Calculated properties

crystal, space group, system, theory, remark, result
wurtzite GaN, P63mc, "Ca_Ga center, charge +1, spin 1, about Cs symmetry, nucleus: N with 4 Ga at 1.93 to 1.96 Å, 2.91 Å from the atom with the most spin, mean of 2 alike", DD-PBE0 on HSE06 geometries, -, ¹⁴N Fermi contact hyperfine constant 1.56 MHz; ¹⁴N anisotropic hyperfine constant b (A∥ = a + 2b) 2.01 MHz; quadrupolar coupling constant CQ for nitrogen-14 0.40 MHz; Voronoi spin population of the atom 0.072 electrons
wurtzite AlN, -, "(Zr_Al + N_i) complex, charge -1, spin 1/2, about C1 symmetry, nucleus: N with 3 Al at 1.76 to 2.00 Å and 1 Zr at 2.05 Å, part of the defect, 2.06 Å from the atom with the most spin", HSE06 hybrid DFT, this charge is never the stable one, ¹⁴N Fermi contact hyperfine constant 36.7 MHz; ¹⁴N anisotropic hyperfine constant b (A∥ = a + 2b) 22.3 MHz; quadrupolar coupling constant CQ for nitrogen-14 2.04 MHz; EFG asymmetry parameter η 0.04; Voronoi spin population of the atom 0.400 electrons; Ns↑ − Ns↓ in the atom's PAW sphere 0.018 electrons